According to PBEsol, Cd substituting for Zn in MgAgZn (space group P-6m2) (1 in 12) has a DOS within ~0.4 eV of EF of 0.263 states/eV per atom.
According to PBEsol, cubic V6AlSn (space group Pm-3) (remark: doubtful: the average over energy may be far from the value at the Fermi level itself, and can even change the other way) has a DOS within ~0.4 eV of EF of 1.402 states/eV per atom.
At the BEEF-vdW level, monoclinic ordered Y2HfAs2.5P0.5 (space group Cm) shows a DOS within ~0.4 eV of EF of 0.290 states/eV per atom.
According to SCAN, trigonal TiV3In2C2 (space group P3m1) has a DOS within ~0.4 eV of EF of 0.608 states/eV per atom.
According to r2SCAN, palladium replacing copper (next to 6 Al and 6 Cu) in rhombohedral Ag2Cu2Al3 (space group R3m) (on 1 of 8 sublattice sites) has a DOS within ~0.4 eV of EF of 0.271 states/eV per atom.
According to PBEsol, a neutral yttrium-on-indium antisite (site 2 of 2) in hexagonal LaYIn6 (space group P-6m2) (24-atom supercell) has a DOS within ~0.4 eV of EF of 0.475 states/eV per atom.
At the r2SCAN level, arsenic replacing tin in orthorhombic La5AuSn2 (space group Pbam) (on 1 of 8 sublattice sites) shows a DOS within ~0.4 eV of EF of 0.921 states/eV per atom.
At the r2SCAN level, LaCuIn3 (space group Fmm2) shows a DOS within ~0.4 eV of EF of 0.334 states/eV per atom, a GH of 31.13 GPa, a VRH-averaged elastic modulus E of 81.23 GPa, a ν_VRH of 0.305, a longitudinal wave speed cL in a polycrystal of 3.821 km s⁻¹ and a speed of sound (shear waves, polycrystal) of 2.026 km s⁻¹.
At the PBEsol level, calcium replacing strontium in orthorhombic SrCuO2 (space group Cmcm) (on 1 of 8 sublattice sites) shows a DOS within ~0.4 eV of EF of 0.176 states/eV per atom.
According to HSE06, a neutral molybdenum-on-phosphorus antisite (site 3 of 6) in monoclinic ordered W0.25Mo0.75P1.5As0.5 (space group Cm) (36-atom supercell) has a DOS within ~0.4 eV of EF of 0.151 states/eV per atom.
At the PBEsol level, a neutral calcium-site vacancy in tetragonal Ca2NiZn7 (space group P-4m2) (30-atom supercell) shows a DOS within ~0.4 eV of EF of 0.468 states/eV per atom.
At the LDA level, orthorhombic YTaNbGe2 (space group F222) shows a DOS within ~0.4 eV of EF of 0.331 states/eV per atom.
According to optB88-vdW, Hf substituting for Sc (3-fold site) in Sc3C2Sb (space group P63/mmc) (1 in 18) (remark: doubtful: the cells may differ in a second way, such as a distortion that only some of them made, so their differences needn't come from the stated change) has a DOS within ~0.4 eV of EF of 0.398 states/eV per atom.
According to r2SCAN+SOC, sodium replacing calcium (11-fold site) in rhombohedral Ca2Pd3Sn2 (space group R3m) (25% Na-doped) has a DOS within ~0.4 eV of EF of 0.461 states/eV per atom.
At the HSE03 level, gold replacing palladium in monoclinic YPdAs2 (space group C2/m) (on 1 of 8 sublattice sites) (remark: doubtful: the cells may differ in a second way, such as a distortion that only some of them made, so their differences needn't come from the stated change) shows a DOS within ~0.4 eV of EF of 0.462 states/eV per atom.
According to r2SCAN+D3(BJ), La2TiZnBiAsO2 (space group I212121) has a DOS within ~0.4 eV of EF of 0.539 states/eV per atom.
According to PBEsol, zinc replacing aluminum in cubic NbCo4Al (space group F-43m) (on 1 of 4 sublattice sites) has a DOS within ~0.4 eV of EF of 1.230 states/eV per atom, a spin polarisation near the Fermi level of -0.86 %, a cell spin magnetic moment of 0.233 Bohr magnetons and a largest atomic spin magnetic moment of 0.017 Bohr magnetons.
At the r2SCAN level, Y substituting for Ba (site 2 of 2) in 9R-BaRuO3 (space group R-3m) (1 in 6) shows a DOS within ~0.4 eV of EF of 0.564 states/eV per atom.
According to optB88-vdW, monoclinic Pd3NiSiGe3 (space group Pm) has a DOS within ~0.4 eV of EF of 0.314 states/eV per atom.
At the PBEsol level, selenium replacing tellurium in orthorhombic Sn4Sb3Te (space group Cmmm) (on 1 of 4 sublattice sites) shows a DOS within ~0.4 eV of EF of 0.476 states/eV per atom.
According to r2SCAN, a neutral Zr vacancy in ZrMn2B2 (space group I4/mmm) (25-atom cell) has a DOS within ~0.4 eV of EF of 0.615 states/eV per atom, a spin polarisation near the Fermi level of 0.59 %, a cell spin magnetic moment of 19.33 Bohr magnetons and a largest atomic spin magnetic moment of 2.217 Bohr magnetons.
According to PBEsol, Li substituting for Mg in Mg2Ga (space group P63/mmc) (1 in 36) has a DOS within ~0.4 eV of EF of 0.406 states/eV per atom.
At the HSE03 level, I substituting for S (site 6 of 7) in Ta3WS7Se (space group Cm) (1 in 21) shows a DOS within ~0.4 eV of EF of 0.432 states/eV per atom.
According to PBEsol, monoclinic NbVB2 (space group Pm) has a DOS within ~0.4 eV of EF of 0.303 states/eV per atom and a ΔH_mix relative to NbB (Cmcm) and VB (Cmcm) of 44.90 meV atom⁻¹.
According to r2SCAN, rhodium replacing cobalt (site 2 of 3) in orthorhombic La2Co5B4 (space group Fmmm) (on 1 of 15 sublattice sites) has a DOS within ~0.4 eV of EF of 0.425 states/eV per atom.
At the r2SCAN level, mercury replacing aluminum in Cu2Sb-type manganese aluminum germanide (on 1 of 8 sublattice sites) shows a DOS within ~0.4 eV of EF of 0.394 states/eV per atom, a spin polarisation near the Fermi level of 14.33 %, a cell spin magnetic moment of 18.69 Bohr magnetons and a largest atomic spin magnetic moment of 2.744 Bohr magnetons.
At the rev-vdW-DF2 level, a neutral Pt vacancy (site 1 of 4) in Ti2Pt9Ge (space group P4/mmm) (24-atom cell) (remark: doubtful: the average over energy may be far from the value at the Fermi level itself, and can even change the other way) shows a DOS within ~0.4 eV of EF of 0.544 states/eV per atom.
At the PBEsol level, Nb12MoAl3 (space group Pmmm) shows a DOS within ~0.4 eV of EF of 0.993 states/eV per atom.
According to vdW-DF3-opt2, CaIrAu (space group Imma) has a DOS within ~0.4 eV of EF of 0.648 states/eV per atom.
At the WC level, manganese replacing cobalt (next to 5 Co and 8 Fe) in tetragonal Fe6Co4PdNi (space group P4mm) (25% Mn-doped) shows a DOS within ~0.4 eV of EF of 1.002 states/eV per atom, a spin polarisation near the Fermi level of -38.46 %, a cell spin magnetic moment of 22.78 Bohr magnetons and a largest atomic spin magnetic moment of 2.854 Bohr magnetons.
At the LDA level, trigonal Ga2AlN2As (space group P3m1) shows a DOS within ~0.4 eV of EF of 0.126 states/eV per atom.
At the SOGGA level, tetragonal NbRuNiAl (space group I-4m2) shows a DOS within ~0.4 eV of EF of 0.704 states/eV per atom.